DFT results

scandium trialuminide in #221, neutral Sc-site vacancy, Sc chemical potential set to that of the pure element by r²SCAN (remark: not checked against measurements) -> energy of formation 2.48 eV
the gas-phase dissociative electron attachment e⁻ + BMe3 → BMe2⁻ + CH3 by r2SCAN-D4//ωB97X-D3(BJ) (remark: not checked against measurements) -> E_th (thermochemical, 0 K) 4.23 eV
zincblende indium monophosphide in #216, Cl at an interstitial site by r2SCAN+rVV10 with HSE06 band edges (remark: a lower state may be missing) -> highest stable defect charge state 1 e, lowest charge state that is stable -1 e
interstitial H in amorphous In-Zn oxide (In:Zn = 1:3), mean over 10 sites with 3 Zn around the hydroxyl's O, Fermi level at the conduction band minimum, against ½H2 by HSE06 (remark: a learned potential made the glass; not checked against measurements) -> E^f (q = +1) -0.86 eV
TiN(100) (bare) vs. a-Si₃N₄ (NH₂: 4.3 nm⁻², NH: 4.3 nm⁻²), initial uptake of RuO4 after the inhibitor isopropanol (100 Pa; a full layer wherever it stays), precursor supplied at 10 Pa by transition-state theory on rev-vdW-DF2//r2SCAN+rVV10 (no better than guessing on published processes) (remark: this method missed its lab check on sticking probabilities; first steps on ideal surfaces, not a film's selectivity; one patch of a glass that a learned potential made; the slab has a lower form; this approach missed its lab check on selectivity; uptake on Si3N4 is rough; uptake on TiN(100) is rough) -> lg of the uptake rate on TiN(100) relative to that on Si₃N₄, at 150 °C 9.5, lg of the uptake rate on TiN(100) relative to that on Si₃N₄, at 250 °C 9.0
bare Ir(111) surface, surface Ir atom (bonded to 9 Ir, and to S of the adsorbate; 0.1 Å above the adsorbate-free surface's top heavy atom; one of 3 alike) beside reacted SF4 (split into F3S (on Ir) and F (on Ir)), coverage 0.98 × 10¹⁴ cm⁻² by PBEsol ΔSCF on r2SCAN+rVV10 geometries (remark: its lab check passed, but had no case like this; other products may be lower) -> BE(Ir 4f7/2) relative to the Fermi edge with single-line experimental calibration 60.43 eV, XPS chemical shift of Ir 4f7/2 from the substrate component -0.38 eV
the reaction Ru(cymene)(chd)* + O* → Ru(cyclo[C(C(CH3)2)CHCHC(CH3)CHCH])(chd)* + OH* on Ru(0001), chd: 1,3-cyclohexadiene, cymene: p-cymene by r2SCAN+rVV10//rev-vdW-DF2 (remark: the same calculation in rev-vdW-DF2 missed its lab check) -> E_act vs. separately adsorbed reactants 1.54 eV
silicon-rich amorphous SiN:H network in which H makes up 13% of the atoms (Si₅₂N₅₆H₁₆ cell), reaction Si-H + HF → Si-F + H2 of one molecule with one Si-H bond, averaged over 3 representative bonds by r2SCAN on r2SCAN+rVV10 geometries (remark: the same calculation in r2SCAN+rVV10 missed its lab check on reaction energies; the glass is a bond-switching model) -> final-state energy relative to the free reactant molecule and pristine glass (by-product in the gas phase, negative if exoergic) -1.37 eV
gaseous TiCl2(NMe2)2, name: dichlorobis(dimethylamido)titanium by binary-encounter-Bethe (BEB) theory on Hartree-Fock orbitals with an ωB97M-V threshold (remark: not checked against measurements; Hartree-Fock's electronic state may differ from DFT's) -> total ionization cross section at an incident electron energy of 70 eV 24.0 Å², total ionization cross section at an incident electron energy of 100 eV 23.5 Å², total ionization cross section at an incident electron energy of 200 eV 18.8 Å², total ionization cross section at an incident electron energy of 500 eV 11.1 Å², total ionization cross section at an incident electron energy of 1000 eV 6.72 Å²
Mo(110) surface alloy with 25 at.% Cu in the outermost layer by r2SCAN+rVV10 (remark: the added element's arrangement is assumed) -> workfunction 4.51 eV
V3CAs in Cmcm, r2SCAN structure, axes a < c < b by r²SCAN -> ballistic conductance per unit area across the (111) plane 0.646 ×10¹⁵ S/m²
ZrF₄ (amorphous), reaction Zr* + 4 F* + 4 SiCl4(g) → Zr vacancy + ZrCl4(g) + 4 SiFCl3(g) at a top Zr atom (originally bonded to 6 F), surface unit cell of 1.39 nm² by RPBE//r2SCAN+rVV10 (remark: r2SCAN+rVV10 missed its lab check on which materials etch; one site of one small amorphous model) -> energy of the overall reaction per atom removed 0.46 eV